Computed values

PBEsol predicts that SrMgZn<sub>2</sub>In<sub>2</sub> in P-3m1, trigonal has a V/N of 23.0 Å³/atom.
r2SCAN+D3(BJ) gives Si2CO6 in C2 (+0.5% biaxial strain in the (001) plane) a V/N of 10.2 Å³/atom.
PBEsol predicts that CdZnSSe in P63mc (+2% biaxial strain in the (10-10) plane) has a strain energy E<sub>s</sub> of 5.448 meV atom⁻¹ and a direction-averaged in-plane stress σ<sub>ip</sub> (positive for tension) of 1.941 GPa.
PBEsol predicts that trirutile-type MgBi<sub>2</sub>O<sub>6</sub> (biaxially strained by +1% in the (001) plane) has a strain energy E<sub>s</sub> of 1.323 meV atom⁻¹ and a direction-averaged in-plane stress σ<sub>ip</sub> (positive for tension) of 1.995 GPa.
HSE06 gives Sc<sub>6</sub>Ru<sub>3</sub>Pd<sub>2</sub> in Immm, orthorhombic a bulk modulus K of 123 GPa.
LAK predicts that InPbI3 in Cmcm has a V/N of 44.9 Å³/atom.
N12 gives Hf<sub>5</sub>In<sub>2</sub>N<sub>3</sub> in R-3m, rhombohedral a formation enthalpy of -1.16 eV per atom.
HSE06 predicts that InPd<sub>6</sub>Te in P4/mmm, tetragonal has a theoretical VBM–CBM gap of 0.00 eV.
r²SCAN gives Zr<sub>2</sub>OsCo in R-3m, rhombohedral (biaxially strained by +1.5% in the (110) plane) (remark: not the ground state) a magnetization M of 0.00 μB/atom.
PET-OMAD-S (machine-learned potential) predicts that WTa<sub>2</sub>S<sub>2</sub>Se<sub>4</sub> in Cm, monoclinic (remark: doubtful: it includes the strain energy of another functional's geometry) has a formation enthalpy of -0.86 eV per atom.
N12 gives LaPt2Zn2 in I4/mmm an average DOS within approximately ±0.2 eV of the Fermi level of 0.449 states/eV per atom.
PET-OMat-S (machine-learned potential) predicts that SrCu<sub>3</sub>Ge<sub>4</sub>O<sub>12</sub> in Im-3, cubic (biaxially strained by +2% in the (001) plane) has a V/N of 10.3 Å³/atom.